First-principles data

PBEsol predicts that RbCsSiBrI5 (space group Imm2, orthorhombic) has a lattice constant a of 7.902 Å, a lattice constant b of 7.944 Å, a lattice constant c of 11.07 Å, a density of 4.592 g/cm³, a mean distance to the nearest neighbour of 2.894 Å and a shortest distance between two atoms of 2.407 Å. RPBE gives a neutral Mg-site vacancy (VMg) in Zn2MgO3 (space group I-4m2, tetragonal) (-2.4% biaxial (001) strain, 30-atom supercell, elemental reference states) (remark: doubtful: it includes the strain energy of another functional's geometry) a formation energy of 7.52 eV. PBE predicts that F substituting for N (next to 6 W) in TaW2N3 (space group P-6m2) (1 in 12) has a density of states within about 0.4 eV of the Fermi level of 0.374 states/eV per atom. PBEsol gives AlTlPAs(11-20) (space group P3m1, trigonal) (film thickness 6.2 Å) a calculated smallest direct gap of 0.866 eV. PBE+D3 predicts that ordered Sn0.5Si0.5O2(100) (space group P-42_1m, tetragonal) (film thickness 4.5 Å) has an electron affinity of 5.46 eV. HSE06@PBE predicts that Ge2N2O (space group Cmc21) has a calculated band gap of 4.09 eV. PBEsol gives an O-for-N substitution (ON) in CrN (space group I4/mmm, tetragonal) (1/16 substitution) a lattice constant a of 2.889 Å, a lattice constant c of 4.067 Å, a mean distance from the doped site to its 6 nearest neighbours of 2.115 Å and a change in volume per atom of 0.564 %. LDA gives Ag3Cu3In2 (space group Pmm2) a density of states within about 0.4 eV of the Fermi level of 0.304 states/eV per atom.